Calculated properties

With r2SCAN+rVV10, we obtain for AgBr₅Pd (space group C2/c) a field gradient Vzz (Ag) of 4.19 ×10²¹ V/m² and a field gradient's asymmetry (Ag) of 0.34.